Computed values

| crystal | symmetry | case | functional | remark | result |
|---|---|---|---|---|---|
| RhNb2 | I4/mcm | (101) surface, 4.0 Å thin film | HISS | doubtful: it includes the strain energy of another functional's geometry | surface energy 2.5 J m-2 |
| Ir2MoTi3 | Cmmm | (100) surface, 4.4 Å thin film | r²SCAN | - | workfunction 4.4 eV |
| V3SrO7 | Pmmn | Fe-for-vanadium substitution (10-fold site), 8.33% Fe doping | r²SCAN | - | net magnetic moment of the simulation cell (spin only) 15 Bohr magnetons; maximum local spin moment 3.569 Bohr magnetons |
| CsPbBiCl6 | P312 | (11-20) surface, 14.6 Å film | r2SCAN+rVV10 | - | surface energy 0.2 J m-2 |
| InY2P | R-3m | (11-20) surface, 5.8 Å thin film | r2SCAN+SOC | - | surface energy 1.2 J m-2 |
| WTaS3Se | Pm | neutral H in an interstitial position, 24-atom host supercell | HISS | - | N(E) within ~0.4 eV of EF 0.231 states/eV per atom |
| YPt4Ge | Pmma | - | PET-OMAD-S (machine-learned potential) | - | softest optical mode frequency at q = 0 (negative if unstable) 46.40 cm-1 |
| ZnMg2S3 | Cc | In-for-Zn substitution, substituted fraction x = 1/6 | LDA | doubtful: the moment doesn't fit the electron count, so bands are partly filled on this k-mesh | calculated widest band gap in the vicinity of the Fermi level 1.950 eV; calculated highest occupied to lowest unoccupied eigenvalue gap 0.000 eV |
| In2Se | - | (001)-cut slab, t ≈ 9 Å, outermost In atoms replaced with Ag | PBEsol | - | N(E) within ~0.2 eV of EF 0.478 states/eV per atom |
| Pt2Zr2SSe7 | P3m1 | Bi-for-Se substitution (site 3 of 7), substituted fraction x = 1/21 | mTASK | - | N(E) within ~0.4 eV of EF 0.182 states/eV per atom |
| PbCuAsO4 | P-1 | (001) surface, 15.0 Å thin film | PBEsol | - | electron affinity (EA) 4.8 eV |
| Y5Zr3N8 | R-3m | Ta substituting for Zr, 1 in 6 | r²SCAN | - | N(E) within ~0.4 eV of EF 0.223 states/eV per atom |
| In3Se4 | R-3m | Mo substituting for In (6-fold site), 1 in 12 | r²SCAN | - | N(E) within ~0.4 eV of EF 0.257 states/eV per atom; spin polarization P close to the Fermi level -0.19 %; maximum local spin moment 2.319 Bohr magnetons |
| InCu3BaS4 | Ama2 | Al-for-In substitution, substituted fraction x = 1/4 | PBEsol | - | energy of substitution -1.4 eV |
| Nb2MoAl3N6 | P3m1 | neutral Al vacancy (site 3 of 3), 48-atom cell | HSE06 | - | N(E) within ~0.4 eV of EF 0.311 states/eV per atom |
| V2AlC MAX phase | P63/mmc | Cu substituting for Al, 12.5% Cu | SG4 | - | N(E) within ~0.4 eV of EF 0.572 states/eV per atom |